DFT results

Formula & Case & Theory & Remark & Result \\
\hline
SiHF3(ads) → SiF3(ads) + H(ads) on the Ru(0001) surface & - & r²SCAN+rVV10//rev-vdW-DF2 & not checked against measurements & reaction energy with each species adsorbed separately -1.71 eV \\
single Mg atom on freestanding pristine monolayer 1T-HfSe2 & transition-state structure for through-plane migration across the sheet & r²SCAN+rVV10 & the spin state depends on the k-mesh & Hirshfeld spin population of Mg, N↑ − N↓ 0.01 μ_B; total magnetisation 2 μ_B \\